Calculated properties

Within HISS, interstitial O atom in the vicinity of the a-HfO2/a-Al2O3 interface (3.1 Å into the amorphous HfO2 from interface 1, bonded to 2 Hf + 1 O at charge +2, bonded to 3 Hf at charge -2) (remark: one site in one model; includes a wider rearrangement of the stack; the defect moves or rebonds away from this site; not converged with the cell's size; the same calculation in HSE06 missed its lab check) is found to have an effective correlation energy U (charge +1) of -0.39 eV, an effective correlation energy U (charge 0) of 1.45 eV and an effective correlation energy U (charge -1) of -0.89 eV. amorphous indium gallium oxide (In:Ga = 2:1 in atomic ratio) with interstitial oxygen (mean over sites) was studied in HSE06 hybrid DFT (remark: a learned potential made the glass; not checked against measurements; it may sooner change its charge at some sites; a lower hop is often missed), where its lowest single-hop barrier (charge -2, the spare oxide ion moves on) equals 0.82 eV.